Compound; Symmetry; System; Theory; Remark; Result
Zn3Ag3Au2; P4mm; -; LDA; doubtful; average DOS within approximately ±0.2 eV of the Fermi level 0.260 states/eV per atom
HfTiN2; P-3m1; -; r2SCAN; -; "average DOS within approximately ±0.2 eV of the Fermi level 0.355 states/eV per atom; Fermi-surface average of vF 4.174 10⁵ m/s"
PbNi2BaSi; I4mm; -; LDA; -; average DOS within approximately ±0.2 eV of the Fermi level 0.667 states/eV per atom
AlFeMnAs; P21; -1% uniaxial strain parallel to [100]; LAK; -; "average DOS within approximately ±0.2 eV of the Fermi level 0.468 states/eV per atom; degree of spin polarisation around EF -9.07 %; largest local magnetic moment (spin contribution) 2.850 μ_B"
VHfS4; -; 2D sheet, +1.6% in-plane uniaxial strain perpendicular to the shortest lattice vector; r2SCAN+rVV10; -; "average DOS within approximately ±0.2 eV of the Fermi level 0.295 states/eV per atom; degree of spin polarisation around EF 92.82 %; largest local magnetic moment (spin contribution) 1.251 μ_B"
Co3Cu2; P3m1; +2% biaxial strain in the (0001) plane, other dimensions held; PBE; -; "average DOS within approximately ±0.2 eV of the Fermi level 0.850 states/eV per atom; degree of spin polarisation around EF -60.93 %; largest local magnetic moment (spin contribution) 1.668 μ_B; avg. in-plane stress (+ = tension) 7.681 GPa"
ordered TaAs0.5P0.5; Imm2; -; PBE; doubtful: the k-mesh, or the interpolation on it, may be too coarse; average DOS within approximately ±0.2 eV of the Fermi level 0.128 states/eV per atom
NiSi2; Fm-3m; sheared by +5.4% between the [001] and [110] axes; PBE; -; "average DOS within approximately ±0.2 eV of the Fermi level 0.313 states/eV per atom; Fermi-surface average of vF 6.375 10⁵ m/s; energy difference ΔE with respect to the unstrained lattice 8.322 meV/atom; shear component of the stress tensor 3.759 GPa"
MoTaZr2C4; C2/m; under biaxial strain of +3% in the (100) plane; RPBE; -; average DOS within approximately ±0.2 eV of the Fermi level 0.395 states/eV per atom
CuAl; Pm-3m; -; AM05; -; "average DOS within approximately ±0.2 eV of the Fermi level 0.322 states/eV per atom; Fermi-surface average of vF 8.848 10⁵ m/s"
TaCr3CN3; P3m1; +1.6% uniaxial strain parallel to [0001]; PBEsol; -; "average DOS within approximately ±0.2 eV of the Fermi level 0.416 states/eV per atom; energy difference ΔE with respect to the unstrained lattice 4.923 meV/atom; uniaxial stress σ (positive in tension) 11.23 GPa"
SnNiAg2; Pmmn; -; PBEsol; -; average DOS within approximately ±0.2 eV of the Fermi level 0.411 states/eV per atom